Relaxed structures from a DFT study of P on Si's site next to interstitial C in SiC (P63mc)

They can include metastable forms and reference structures, such as a clean host or a free molecule. Learned potentials proposed many of the starting structures, and made any amorphous part.

A periodic cell (C201PSi199, charge +1, net moment 2 μB), relaxed in HSE06:
401
Lattice="15.3638 0 0 -7.6819 13.3055 0 0 0 20.1123" pbc="T T T"
Si 3.072 0.001 -0.001
Si 6.145 0.002 0.001
Si 9.218 0.002 0.001
Si 12.291 0.001 -0.001
Si 4.61 2.663 -0.001
Si 7.682 2.663 0.003
Si 10.754 2.663 -0.001
Si 6.146 5.325 -0.001
Si 9.217 5.325 -0.001
Si 7.682 7.984 -0.001
Si -6.146 10.644 0
Si 6.146 10.644 0
C 0 0.001 1.882
C 3.071 0.005 1.887
C 6.145 0.007 1.888
C 9.219 0.007 1.888
C 12.293 0.005 1.887
C -1.537 2.665 1.877
C 1.536 2.665 1.877
C 4.609 2.667 1.886
C 7.682 2.666 1.89
C 10.755 2.667 1.886
C -3.077 5.33 1.876
C 0 5.334 1.872
C 3.076 5.33 1.876
C 6.146 5.328 1.886
C 9.218 5.328 1.886
C -4.61 7.989 1.883
C -1.542 7.995 1.871
C 1.542 7.995 1.871
C 4.61 7.989 1.883
C 7.682 7.988 1.886
C -6.147 10.648 1.887
C 6.146 10.648 1.887
C -3.075 10.652 1.883
C 0 10.653 1.881
C 3.075 10.652 1.883
Si 0 1.775 2.494
Si 3.073 1.779 2.506
Si 6.145 1.78 2.516
Si 9.219 1.78 2.516
Si 12.29 1.779 2.506
Si -1.542 4.443 2.485
Si 1.541 4.443 2.485
Si 4.61 4.441 2.509
Si 7.682 4.441 2.514
Si 10.753 4.441 2.509
Si -3.074 7.104 2.504
Si 0 7.121 2.479
Si 3.073 7.104 2.504
Si 6.146 7.102 2.512
Si 9.218 7.102 2.512
Si -4.61 9.763 2.512
Si -1.538 9.769 2.504
Si 1.537 9.769 2.504
Si 4.609 9.763 2.512
Si 7.682 9.761 2.514
Si -6.146 12.422 2.513
Si -3.074 12.425 2.512
Si 0 12.427 2.513
Si 3.073 12.425 2.512
Si 6.146 12.422 2.513
C 0 1.777 4.389
C 3.07 1.784 4.405
C 6.142 1.785 4.411
C 9.221 1.785 4.411
C 12.293 1.784 4.405
C -1.538 4.449 4.376
C 1.538 4.449 4.376
C 4.607 4.443 4.404
C 7.682 4.443 4.407
C 10.756 4.443 4.404
C -3.071 7.106 4.4
C 0 7.141 4.36
C 3.071 7.106 4.4
C 6.145 7.103 4.405
C 9.219 7.103 4.405
C -4.609 9.765 4.405
C -1.539 9.777 4.396
C 1.538 9.777 4.396
C 4.609 9.765 4.405
C 7.682 9.763 4.407
C -6.147 12.425 4.408
C -3.076 12.432 4.406
C 0 12.433 4.405
C 3.076 12.432 4.406
C 6.147 12.425 4.408
Si 0 5.375 4.912
Si 0 0.003 5.025
Si 3.07 0.008 5.025
Si 6.144 0.011 5.027
Si 9.22 0.011 5.027
Si 12.294 0.008 5.025
Si -1.533 2.672 4.976
Si 1.533 2.672 4.976
Si 4.606 2.672 5.028
Si 7.682 2.67 5.029
Si 10.758 2.672 5.028
Si -3.074 5.332 5.014
Si 3.074 5.332 5.014
Si 6.146 5.33 5.025
Si 9.218 5.33 5.025
Si -4.61 7.991 5.023
Si -1.539 8.007 5.005
Si 1.538 8.007 5.005
Si 4.609 7.991 5.023
Si 7.682 7.988 5.026
Si -6.146 10.649 5.027
Si 6.146 10.649 5.027
Si -3.075 10.658 5.021
Si 0 10.66 5.02
Si 3.075 10.658 5.021
C 0 5.38 6.773
C 0 0.006 6.922
C 3.061 0.025 6.912
C 6.142 0.013 6.914
C 9.222 0.013 6.914
C 12.302 0.025 6.912
C -1.476 2.709 6.892
C 1.476 2.709 6.892
C 4.584 2.671 6.92
C 7.682 2.669 6.917
C 10.779 2.671 6.92
C -3.069 5.33 6.911
C 3.068 5.33 6.911
C 6.143 5.326 6.913
C 9.221 5.326 6.913
C -4.607 7.989 6.911
C -1.534 8.008 6.892
C 1.533 8.008 6.892
C 4.607 7.989 6.911
C 7.682 7.986 6.913
C -6.145 10.649 6.914
C 6.145 10.649 6.914
C -3.075 10.661 6.907
C 0 10.662 6.907
C 3.075 10.661 6.907
P 0 3.679 7.306
Si 4.605 0.894 7.547
Si 7.682 0.894 7.544
Si 10.759 0.894 7.547
Si 6.139 3.554 7.545
Si 9.225 3.554 7.545
Si -1.554 6.247 7.514
Si 1.553 6.247 7.514
Si 4.611 6.216 7.542
Si 7.682 6.211 7.543
Si 10.753 6.216 7.542
Si -3.077 8.888 7.535
Si 0 8.893 7.533
Si 3.076 8.888 7.535
Si 6.145 8.871 7.542
Si 9.218 8.871 7.542
Si -4.613 11.54 7.543
Si -1.538 11.544 7.541
Si 1.537 11.544 7.541
Si 4.612 11.54 7.543
Si 7.682 11.526 7.548
Si 1.521 0.889 7.559
Si 13.843 0.889 7.559
Si 3.053 3.567 7.558
Si 12.31 3.567 7.558
C 0 4.05 8.966
C 1.578 0.788 9.444
C 13.785 0.788 9.444
C 4.611 0.881 9.44
C 7.682 0.889 9.436
C 10.752 0.881 9.439
C 6.141 3.545 9.437
C 9.222 3.545 9.437
C 4.602 6.199 9.433
C 7.682 6.202 9.434
C 10.761 6.199 9.433
C -1.575 6.294 9.408
C 1.574 6.294 9.408
C -3.084 8.888 9.426
C 0 8.892 9.427
C 3.083 8.888 9.426
C 6.144 8.857 9.433
C 9.219 8.857 9.433
C -4.599 11.503 9.434
C -1.537 11.537 9.434
C 1.537 11.537 9.434
C 4.599 11.503 9.434
C 7.682 11.503 9.438
C 3.041 3.528 9.455
C 12.322 3.528 9.455
C 0 2.988 9.81
Si 0 5.543 10.008
Si 6.15 0 10.061
Si 9.213 0 10.061
Si 4.615 2.653 10.067
Si 7.682 2.659 10.059
Si 10.748 2.653 10.067
Si -3.06 5.324 10.059
Si 3.06 5.324 10.059
Si 6.144 5.319 10.058
Si 9.22 5.319 10.058
Si -4.607 7.978 10.054
Si -1.554 8.037 10.052
Si 1.554 8.037 10.052
Si 4.606 7.978 10.054
Si 7.682 7.974 10.057
Si -3.069 10.642 10.058
Si 3.068 10.642 10.058
Si 6.141 10.626 10.059
Si 9.223 10.626 10.059
Si 0 10.659 10.056
Si -4.574 13.249 10.068
Si 4.574 13.249 10.068
Si 7.682 13.262 10.069
Si 1.67 2.476 10.199
Si 13.693 2.476 10.199
C 7.682 2.657 11.944
C -3.07 5.315 11.938
C 0 5.293 11.883
C 3.069 5.315 11.938
C 6.144 5.316 11.942
C 9.22 5.316 11.942
C -1.535 7.981 11.936
C 1.535 7.981 11.936
C 4.606 7.976 11.939
C 7.682 7.976 11.941
C 10.757 7.976 11.939
C -3.068 10.634 11.944
C 0 10.642 11.942
C 3.067 10.634 11.944
C 6.143 10.633 11.944
C 9.221 10.633 11.944
C -1.534 13.3 11.947
C 1.534 13.3 11.947
C 1.583 2.608 12.041
C 13.78 2.608 12.041
C 4.614 2.65 11.953
C 10.75 2.65 11.953
C -4.596 13.285 11.956
C 4.595 13.285 11.956
C 7.682 13.289 11.952
Si 0 1.743 12.612
Si 3.112 1.739 12.631
Si 12.251 1.739 12.631
Si 6.152 1.768 12.579
Si 9.211 1.768 12.579
Si -1.544 4.415 12.564
Si 1.544 4.415 12.564
Si 4.61 4.428 12.575
Si 7.682 4.431 12.574
Si 10.753 4.427 12.575
Si -3.071 7.091 12.569
Si 0 7.087 12.559
Si 3.071 7.091 12.569
Si 6.145 7.09 12.571
Si 9.219 7.09 12.571
Si -4.606 9.749 12.573
Si 4.605 9.749 12.573
Si 7.682 9.748 12.573
Si -1.533 9.753 12.575
Si 1.532 9.753 12.575
Si -6.139 12.403 12.581
Si -3.063 12.402 12.583
Si 0 12.414 12.577
Si 3.062 12.402 12.583
Si 6.139 12.403 12.581
C 0 7.082 14.45
C 0 1.758 14.488
C 3.091 1.755 14.502
C 6.149 1.769 14.469
C 9.215 1.769 14.469
C 12.272 1.755 14.502
C -1.533 4.427 14.456
C 1.533 4.427 14.456
C 4.608 4.428 14.465
C 7.682 4.43 14.464
C 10.755 4.428 14.465
C -3.072 7.089 14.459
C 3.072 7.089 14.459
C 6.145 7.091 14.462
C 9.219 7.091 14.462
C -1.534 9.75 14.464
C 1.534 9.75 14.464
C -4.607 9.751 14.463
C 4.607 9.751 14.463
C 7.682 9.751 14.464
C -6.143 12.411 14.471
C -3.067 12.408 14.471
C 0 12.413 14.467
C 3.067 12.408 14.471
C 6.142 12.411 14.471
Si 1.541 2.651 15.091
Si 4.619 2.656 15.101
Si 7.682 2.658 15.09
Si 10.745 2.656 15.101
Si 13.822 2.651 15.091
Si 0 5.312 15.082
Si 3.071 5.316 15.081
Si 6.145 5.318 15.085
Si 9.218 5.318 15.085
Si 12.292 5.316 15.081
Si -1.536 7.975 15.079
Si 1.535 7.975 15.079
Si 4.608 7.977 15.083
Si 7.682 7.978 15.084
Si 10.755 7.977 15.083
Si -3.07 10.636 15.088
Si 0 10.639 15.087
Si 3.07 10.636 15.088
Si 6.144 10.636 15.088
Si 9.219 10.636 15.088
Si -4.603 13.289 15.103
Si -1.534 13.3 15.091
Si 1.534 13.3 15.091
Si 4.602 13.289 15.103
Si 7.682 13.291 15.098
C 1.538 2.658 16.974
C 4.614 2.66 16.981
C 7.682 2.66 16.975
C 10.75 2.66 16.981
C 13.825 2.658 16.974
C 0 5.318 16.966
C 3.072 5.319 16.967
C 6.146 5.319 16.97
C 9.218 5.319 16.97
C 12.291 5.319 16.967
C -1.535 7.979 16.964
C 1.535 7.979 16.964
C 4.609 7.98 16.968
C 7.682 7.98 16.97
C 10.755 7.98 16.968
C -3.072 10.641 16.972
C 0 10.643 16.971
C 3.072 10.641 16.972
C 6.145 10.639 16.972
C 9.219 10.639 16.972
C -4.608 13.297 16.982
C -1.536 13.304 16.975
C 1.535 13.304 16.975
C 4.607 13.297 16.982
C 7.682 13.298 16.978
Si 1.537 0.882 17.602
Si 4.61 0.884 17.605
Si 7.682 0.886 17.603
Si 10.753 0.884 17.605
Si 13.827 0.882 17.602
Si 0 3.545 17.597
Si 3.074 3.546 17.6
Si 6.148 3.548 17.605
Si 9.216 3.548 17.605
Si 12.289 3.546 17.6
Si -1.537 6.207 17.593
Si 1.536 6.207 17.593
Si 4.61 6.207 17.596
Si 7.682 6.208 17.599
Si 10.754 6.207 17.596
Si -3.073 8.867 17.595
Si 0 8.869 17.594
Si 3.073 8.867 17.595
Si 6.145 8.866 17.598
Si 9.218 8.866 17.599
Si -4.609 11.525 17.604
Si -1.537 11.529 17.6
Si 1.536 11.529 17.6
Si 4.609 11.525 17.604
Si 7.682 11.525 17.602
C 1.536 0.887 19.491
C 4.609 0.888 19.495
C 7.682 0.889 19.495
C 10.755 0.888 19.495
C 13.827 0.887 19.491
C 0 3.55 19.487
C 3.074 3.55 19.49
C 6.147 3.55 19.495
C 9.217 3.55 19.495
C 12.29 3.55 19.49
C -1.538 6.212 19.483
C 1.537 6.212 19.483
C 4.611 6.211 19.487
C 7.682 6.211 19.491
C 10.753 6.211 19.487
C -3.075 8.873 19.485
C 0 8.873 19.485
C 3.075 8.873 19.485
C 6.146 8.871 19.49
C 9.217 8.871 19.49
C -4.611 11.531 19.494
C -1.537 11.534 19.491
C 1.537 11.534 19.491
C 4.61 11.531 19.494
C 7.682 11.53 19.493
Si -1.537 2.662 20.103
Si 1.537 2.662 20.103
Si -3.075 5.326 20.103
Si 0 5.327 20.098
Si 3.075 5.326 20.103
Si -4.61 7.985 20.108
Si -1.539 7.988 20.099
Si 1.539 7.988 20.099
Si 4.61 7.985 20.108
Si -3.074 10.646 20.11
Si 0 10.648 20.107
Si 3.073 10.646 20.109
Si -7.682 13.304 20.108

A periodic cell (C201PSi199, net moment 1 μB), relaxed in HSE06:
401
Lattice="15.3638 0 0 -7.6819 13.3055 0 0 0 20.1123" pbc="T T T"
Si 6.147 0.004 0
Si 9.218 0.001 -0.002
Si 12.289 0.004 0
Si -1.539 2.665 0.001
Si 1.536 2.665 0.001
Si 4.611 2.665 0.001
Si -0.001 5.325 -0.001
Si 3.074 5.325 -0.001
Si 0 10.646 -0.001
Si 3.072 10.646 -0.001
C -0.002 0.011 1.884
C 3.074 0.011 1.884
C 6.149 0.009 1.889
C 9.218 0.002 1.887
C 12.287 0.009 1.889
C -1.541 2.668 1.89
C 1.536 2.668 1.888
C 4.613 2.668 1.89
C 7.685 2.667 1.886
C 10.751 2.667 1.886
C -3.076 5.33 1.884
C -0.002 5.328 1.886
C 3.074 5.328 1.886
C 6.148 5.33 1.884
C 9.218 5.338 1.885
C -4.602 8.002 1.865
C -1.537 7.989 1.882
C 1.536 7.987 1.885
C 4.609 7.989 1.882
C 7.675 8.002 1.865
C 0 10.648 1.886
C 3.072 10.648 1.886
C -6.146 10.659 1.874
C -3.069 10.656 1.878
C 6.141 10.656 1.878
Si -0.003 1.784 2.516
Si 3.075 1.784 2.516
Si 6.15 1.782 2.519
Si 9.218 1.775 2.511
Si 12.286 1.782 2.519
Si -1.539 4.443 2.515
Si 1.536 4.443 2.514
Si 4.612 4.443 2.515
Si 7.683 4.442 2.51
Si 10.753 4.442 2.51
Si -3.076 7.107 2.507
Si -0.002 7.102 2.513
Si 3.074 7.102 2.513
Si 6.148 7.107 2.507
Si 9.218 7.133 2.48
Si -4.608 9.776 2.5
Si -1.538 9.763 2.511
Si 1.536 9.76 2.514
Si 4.61 9.763 2.511
Si 7.68 9.776 2.5
Si -6.146 12.432 2.509
Si -3.072 12.429 2.51
Si 0 12.421 2.515
Si 3.072 12.421 2.515
Si 6.144 12.429 2.51
C 9.218 7.166 4.347
C -0.006 1.79 4.41
C 3.078 1.79 4.41
C 6.158 1.785 4.421
C 9.218 1.764 4.408
C 12.278 1.785 4.421
C -1.544 4.445 4.407
C 1.536 4.445 4.406
C 4.616 4.445 4.407
C 7.691 4.44 4.412
C 10.745 4.44 4.412
C -3.08 7.109 4.401
C -0.003 7.102 4.405
C 3.075 7.102 4.405
C 6.152 7.109 4.4
C -4.607 9.793 4.387
C -1.54 9.764 4.404
C 1.536 9.759 4.407
C 4.612 9.764 4.404
C 7.679 9.793 4.387
C -6.146 12.443 4.401
C -3.071 12.436 4.4
C -0.001 12.418 4.409
C 3.073 12.418 4.409
C 6.144 12.436 4.4
Si 9.218 5.402 4.942
Si -0.002 0.016 5.026
Si 3.075 0.016 5.026
Si 6.147 0.002 5.027
Si 12.289 0.002 5.027
Si 1.536 2.673 5.029
Si 4.618 2.674 5.034
Si 7.704 2.661 5.028
Si 10.732 2.661 5.028
Si 13.818 2.674 5.034
Si -0.004 5.329 5.026
Si 3.076 5.329 5.026
Si 6.154 5.334 5.025
Si 12.282 5.334 5.025
Si -4.606 8.028 5.007
Si -1.541 7.99 5.026
Si 1.536 7.984 5.027
Si 4.613 7.99 5.026
Si 7.678 8.028 5.007
Si -0.002 10.642 5.029
Si 3.074 10.642 5.029
Si -6.146 10.671 5.018
Si -3.071 10.664 5.022
Si 6.143 10.664 5.022
Si 1.536 13.292 5.033
C 9.218 5.754 6.738
C -0.003 0.02 6.913
C 3.075 0.02 6.913
C 7.712 2.573 6.947
C 10.724 2.573 6.947
C 1.536 2.671 6.915
C 4.64 2.672 6.922
C 13.796 2.672 6.922
C -0.007 5.323 6.912
C 3.079 5.323 6.912
C 6.175 5.331 6.908
C 12.261 5.331 6.908
C -1.54 7.986 6.912
C 1.536 7.977 6.913
C 4.612 7.986 6.912
C -4.572 8.102 6.887
C 7.645 8.102 6.887
C -0.004 10.632 6.916
C 3.076 10.632 6.916
C -6.146 10.685 6.904
C -3.065 10.678 6.906
C 6.137 10.678 6.906
C -1.548 13.287 6.911
C 1.536 13.265 6.925
C 4.621 13.287 6.911
Si 1.536 0.898 7.543
Si 4.614 0.892 7.548
Si 13.822 0.892 7.548
Si -0.011 3.552 7.545
Si 3.083 3.552 7.545
Si -1.545 6.209 7.542
Si 1.536 6.205 7.543
Si 4.617 6.209 7.542
Si 7.628 6.363 7.526
Si 10.808 6.363 7.526
Si -3.052 8.922 7.54
Si -0.001 8.858 7.544
Si 3.073 8.858 7.544
Si 6.125 8.922 7.54
Si 9.218 8.919 7.533
Si -1.538 11.524 7.547
Si 1.536 11.496 7.55
Si 4.61 11.524 7.547
Si -4.606 11.553 7.541
Si 7.678 11.553 7.541
Si 7.661 0.795 7.565
Si 10.775 0.795 7.565
Si 6.182 3.558 7.572
Si 12.254 3.558 7.572
P 9.218 3.164 7.727
C 9.218 4.826 7.782
C 7.658 0.811 9.449
C 10.778 0.811 9.449
C 1.536 0.887 9.435
C 4.611 0.88 9.439
C 13.825 0.88 9.439
C -0.005 3.542 9.436
C 3.077 3.542 9.436
C -1.537 6.198 9.431
C 1.536 6.198 9.434
C 4.61 6.198 9.431
C 7.645 6.258 9.408
C 10.792 6.258 9.408
C -3.069 8.878 9.431
C -0.001 8.854 9.434
C 3.073 8.854 9.434
C 6.141 8.878 9.431
C 9.218 8.881 9.428
C -4.608 11.535 9.433
C -1.543 11.507 9.438
C 1.536 11.5 9.44
C 4.615 11.507 9.438
C 7.681 11.535 9.433
C 9.218 3.252 9.54
C 6.17 3.532 9.454
C 12.266 3.532 9.454
Si 9.218 5.229 9.734
Si 7.639 2.554 10.128
Si 10.797 2.554 10.128
Si 1.536 2.658 10.057
Si 4.613 2.655 10.062
Si 13.823 2.655 10.062
Si -0.003 5.317 10.056
Si 3.075 5.317 10.056
Si 6.159 5.328 10.052
Si 12.277 5.328 10.052
Si -4.608 7.994 10.059
Si -1.543 7.975 10.053
Si 1.536 7.971 10.056
Si 4.615 7.975 10.053
Si 7.681 7.994 10.059
Si -6.146 10.648 10.054
Si -3.078 10.637 10.06
Si -0.005 10.623 10.06
Si 3.077 10.623 10.06
Si 6.151 10.637 10.06
Si -7.68 13.304 10.059
Si -4.611 13.304 10.059
Si -1.556 13.265 10.071
Si 1.536 13.264 10.071
Si 4.628 13.265 10.071
C 9.218 5.284 11.837
C 1.536 2.657 11.942
C 4.609 2.652 11.946
C 13.827 2.652 11.946
C -0.002 5.315 11.941
C 3.074 5.315 11.941
C 6.15 5.314 11.935
C 12.286 5.314 11.935
C -1.54 7.974 11.94
C 1.536 7.974 11.942
C 4.612 7.974 11.94
C 7.684 7.979 11.939
C 10.752 7.979 11.939
C -3.078 10.636 11.946
C -0.003 10.631 11.945
C 3.075 10.631 11.945
C 6.151 10.635 11.946
C 9.218 10.642 11.941
C -4.611 13.301 11.945
C 7.683 13.301 11.945
C 7.666 2.625 11.983
C 10.77 2.625 11.983
C -1.545 13.288 11.954
C 1.536 13.285 11.953
C 4.617 13.288 11.954
Si 7.703 4.43 12.538
Si 10.733 4.43 12.538
Si 9.218 7.048 12.52
Si 0.002 1.77 12.573
Si 3.071 1.77 12.573
Si 6.131 1.755 12.595
Si 9.218 1.751 12.589
Si 12.305 1.755 12.595
Si -1.543 4.43 12.568
Si 1.536 4.431 12.57
Si 4.615 4.43 12.568
Si -3.079 7.087 12.564
Si -0.003 7.089 12.569
Si 3.075 7.089 12.569
Si 6.152 7.087 12.563
Si -4.615 9.747 12.571
Si -1.542 9.747 12.571
Si 1.536 9.746 12.572
Si 4.614 9.747 12.571
Si 7.688 9.747 12.571
Si -6.146 12.413 12.572
Si -3.08 12.406 12.579
Si -0.005 12.403 12.579
Si 3.077 12.403 12.579
Si 6.152 12.406 12.579
C 7.684 4.427 14.447
C 10.752 4.427 14.447
C 9.218 7.08 14.435
C 0.001 1.771 14.465
C 3.071 1.771 14.465
C 6.138 1.763 14.478
C 9.218 1.762 14.474
C 12.298 1.763 14.478
C -1.538 4.43 14.461
C 1.536 4.432 14.462
C 4.61 4.43 14.461
C -3.074 7.09 14.456
C -0.001 7.091 14.461
C 3.073 7.091 14.461
C 6.146 7.09 14.456
C -4.612 9.751 14.462
C -1.539 9.751 14.463
C 1.536 9.751 14.464
C 4.611 9.751 14.463
C 7.684 9.751 14.462
C -6.146 12.415 14.464
C -3.077 12.411 14.468
C -0.002 12.411 14.469
C 3.074 12.411 14.469
C 6.149 12.411 14.468
Si -1.534 2.658 15.089
Si 1.536 2.659 15.085
Si 4.606 2.658 15.089
Si 7.68 2.658 15.081
Si 10.756 2.658 15.081
Si -0.002 5.318 15.082
Si 3.074 5.318 15.082
Si 6.151 5.315 15.074
Si 9.218 5.313 15.069
Si 12.285 5.315 15.074
Si -1.539 7.976 15.08
Si 1.536 7.977 15.082
Si 4.612 7.976 15.08
Si 7.688 7.972 15.069
Si 10.748 7.972 15.069
Si -3.076 10.637 15.084
Si -0.002 10.636 15.085
Si 3.074 10.636 15.085
Si 6.148 10.637 15.084
Si 9.218 10.64 15.082
Si -7.681 13.302 15.086
Si -4.611 13.302 15.086
Si -1.54 13.297 15.091
Si 1.536 13.296 15.09
Si 4.612 13.297 15.091
C 0 0.001 16.972
C 3.072 0.001 16.972
C -1.535 2.661 16.974
C 1.536 2.661 16.972
C 4.608 2.661 16.974
C 7.681 2.66 16.969
C 10.755 2.66 16.969
C -0.001 5.32 16.969
C 3.073 5.32 16.969
C 6.147 5.319 16.964
C 9.218 5.319 16.962
C 12.289 5.319 16.964
C -1.537 7.98 16.966
C 1.536 7.98 16.969
C 4.609 7.98 16.966
C 7.683 7.98 16.96
C 10.753 7.98 16.96
C -6.146 10.645 16.968
C -3.073 10.643 16.969
C 0 10.641 16.971
C 3.073 10.641 16.971
C 6.145 10.643 16.969
C -1.537 13.302 16.975
C 1.536 13.301 16.975
C 4.609 13.302 16.975
Si 1.536 0.888 17.599
Si 4.609 0.887 17.6
Si 7.682 0.886 17.599
Si 10.754 0.886 17.599
Si 13.827 0.887 17.6
Si 0 3.548 17.601
Si 3.072 3.548 17.601
Si 6.146 3.548 17.597
Si 9.218 3.549 17.594
Si 12.29 3.548 17.597
Si -1.539 6.207 17.594
Si 1.536 6.207 17.597
Si 4.611 6.207 17.594
Si 7.683 6.207 17.59
Si 10.753 6.207 17.59
Si -3.074 8.868 17.59
Si -0.001 8.867 17.597
Si 3.073 8.867 17.597
Si 6.146 8.868 17.59
Si 9.218 8.869 17.589
Si -4.609 11.532 17.596
Si -1.536 11.529 17.599
Si 1.536 11.528 17.6
Si 4.609 11.529 17.599
Si 7.681 11.532 17.596
C 1.536 0.891 19.491
C 4.61 0.891 19.492
C 7.683 0.89 19.492
C 10.753 0.89 19.492
C 13.826 0.891 19.492
C -0.001 3.55 19.494
C 3.073 3.55 19.494
C 6.146 3.551 19.491
C 9.218 3.553 19.489
C 12.29 3.551 19.491
C -1.538 6.211 19.488
C 1.536 6.21 19.49
C 4.61 6.211 19.488
C 7.682 6.214 19.484
C 10.754 6.214 19.484
C -3.07 8.875 19.481
C 0 8.871 19.489
C 3.072 8.871 19.489
C 6.142 8.875 19.481
C 9.218 8.876 19.48
C -4.608 11.537 19.487
C -1.534 11.535 19.491
C 1.536 11.532 19.492
C 4.606 11.535 19.491
C 7.68 11.537 19.487
Si -0.001 0.005 20.11
Si 3.073 0.005 20.11
Si 7.683 2.665 20.109
Si 10.753 2.665 20.109
Si -3.075 5.327 20.108
Si 6.147 5.327 20.108
Si 9.218 5.328 20.106
Si -4.606 7.992 20.096
Si -1.537 7.986 20.107
Si 1.536 7.985 20.11
Si 4.61 7.986 20.107
Si 7.679 7.992 20.096
Si -3.071 10.649 20.105
Si 6.143 10.649 20.105
Si -6.146 10.651 20.102
